First-principles data

Formula  Space group  System  Method  Remark  Result
InGaZnO₄  P2/m  Zn-on-In antisite (Zn_In), Ga and Zn ordered in rows, charge -1, on the In site with 6 O at 2.15 to 2.21 Å  r2SCAN  such values missed their lab check, which had only other elements  Zn 2p initial-state CLS (binding-energy scale, perfect-crystal reference) of one atom at a distance of 0.0 Å from the defect centre -0.51 eV; In 3d core-electron binding energy shift ΔCEBE referenced to defect-free bulk (initial-state model, mean of 2 atoms at a distance of 3.2 Å from the defect centre) -0.38 eV; In 3d core-electron binding energy shift ΔCEBE referenced to defect-free bulk (initial-state model, mean of 4 atoms at a distance of 3.3 Å from the defect centre) -0.38 eV; Zn 2p initial-state CLS (binding-energy scale, perfect-crystal reference) of one atom at a distance of 3.5 Å from the defect centre -0.27 eV
SiCl₄ adsorbed on non-crystalline SiO₂ after drying, with strained, exposed Si atoms and 1.4 free OH per square nanometre  -  coverage 0.69 per nm², reacted: split into SiCl3 (on O) and Cl (on Si), 1 Si-Cl bond opened  rev-vdW-DF2//r²SCAN+rVV10  the same calculation in r2SCAN+rVV10 missed its lab check; one small patch, and a learned potential made the glass; the surface is metastable, as it has a lower form; other products may be lower  reactive chemisorption energy, gas-phase reference (negative = exothermic) -2.95 eV
aqueous conversion of [Ti(HPO4)(OH)3(H2O)2]⁻ (distorted octahedral, singlet, ligand bound by 1 phosphoryl O, protonated at phosphoryl O) to [Ti(HPO4)(OH)3]⁻ (trigonal bipyramidal, singlet, ligand bound by 2 phosphoryl O, protonated at phosphoryl O)  -  balanced by liquid water; ligand, in any protonation state: phosphate  LC-ωPBE-D3(BJ)/SMD//B3LYP-D4 with no outer waters  not checked against measurements  standard Gibbs energy change at 25 °C -18.4 kJ mol⁻¹
alpha-Al₂O₃  -  Br on the O site (Br_O), net spin 1 μB at charge +2 and 0 μB at charge +1, in a metastable form at charge +1  DD-r²SCAN  one charge is never the lowest (negative U)  ΔQ (+2/+1) 1.95 amu^½ Å; largest single-atom relaxation between charge states +2 and +1 0.20 angstrom
clean (001) surface of C54-TiSi₂  -  reaction Ru(tmm)(CO)3 → Ru(tmm)(CO)2* + CO* (Ru(tmm)(CO)3 = tricarbonyl(trimethylenemethane)ruthenium) at a full inhibitor layer of acetylacetone (enol) (bound by Hacac → C5H7O2* + H*; 2.6 per nm²), less one molecule per cell,, 1.57 nm² cell  optB88-vdW//r²SCAN+rVV10  not checked against measurements; other bonds change too; the inhibitors move aside, over an unknown barrier; the slab has a lower form  E(adsorbed products) − E(separated reactants) -2.06 eV
reaction Mo((CH3)3CN)2(N(CH3)2)2* → Mo((CH3)3CN)2(CH3NCH2)(N(CH3)2)* + H* on Mo(110) precovered with 9.1 H per nm²  -  1.75 nm² cell  harmonic transition-state theory on r²SCAN+rVV10//rev-vdW-DF2  the same calculation in rev-vdW-DF2 missed its lab check on clean surfaces' barriers; may be too fast, as any rise to the separated fragments isn't counted  log10 of the forward rate constant in s⁻¹ at 200 °C 9.8; log10 of the forward rate constant in s⁻¹ at 300 °C 10.4; log10 of the forward rate constant in s⁻¹ at 400 °C 10.8; log10(reaction probability per collision from the gas) at 300 °C, site blocking by the layer ignored 0.0
RuAl  Pm3̄m  in hydrostatic tension  r2SCAN  run without spin, though a magnetic state lies lower at the highest stress; past the first instability in r2SCAN  hydrostatic stress σ_h (tension positive) at 12% average linear strain 35.3 GPa; hydrostatic stress σ_h (tension positive) at 14% average linear strain 36.1 GPa; hydrostatic stress σ_h (tension positive) at 16% average linear strain 36.2 GPa; hydrostatic stress σ_h (tension positive) at 18% average linear strain 35.8 GPa; hydrostatic stress σ_h (tension positive) at 20% average linear strain 34.9 GPa
monoclinic HfO₂  -  C on the O site (C_O), charge +3, spin 1/2, on the O site with 3 Hf at a mean 2.08 Å, about C1 symmetry, nucleus: O with 4 Hf at 2.12 to 2.28 Å, 2.52 Å from the atom with the most spin  HSE06  -  p-orbital spin population in the atom's PAW sphere 0.014 electrons
monoclinic Ga₂O₃  -  In on the Ga site (In_Ga), octahedral Ga site, neutral, 1e20 defects/cm³, axes b < c < a  PBEsol (partly with r²SCAN force constants) + T-matrix and Boltzmann transport  the same calculation in r2SCAN missed its lab check  lattice thermal conductivity κ_lat in the [100] direction at room temperature 11.7 W/mK; lattice contribution to the thermal conductivity along [010] at room temperature 19.4 W/mK; lattice thermal conductivity κ_L along c* at room temperature 15.2 W/mK
Co at the Σ7 (213̄0)[0001] symmetric tilt grain boundary in hcp Ru  -  substituting for Ru, 3.28 solute atoms per nm²  LDA  the functionals differ on the solute's moment  cobalt solute magnetic moment 0.58 μB
isolated Ge⁰–Os⁰ atom pair  -  lowest electronic state found, relative to the separate atoms  scalar-relativistic ωB97M-V  not checked against measurements  pair potential V(r) at r = 0.35 Å 8385.3 eV; pair potential V(r) at r = 0.4 Å 5707.3 eV; pair potential V(r) at r = 0.45 Å 4018.7 eV; pair potential V(r) at r = 0.5 Å 2886.5 eV; pair potential V(r) at r = 0.6 Å 1510.0 eV; pair potential V(r) at r = 0.7 Å 828.7 eV
hydroxylated MgO(111) with 13.1 bridging OH per nm²  -  reaction O-H* + Hf(NMe2)4 → O-Hf(NMe2)3* + HNMe2 (first ligand exchange), 0.91 nm² cell  transition-state theory on rev-vdW-DF2//r²SCAN+rVV10  r2SCAN+rVV10 missed its lab check on barriers; crowded by its periodic images  lg(k/s⁻¹), adsorbed state → TS, at 100 °C 10.0; lg(k/s⁻¹), adsorbed state → TS, at 200 °C 10.4; lg(k/s⁻¹), adsorbed state → TS, at 300 °C 10.7; lg(k/s⁻¹), adsorbed state → TS, at 400 °C 10.9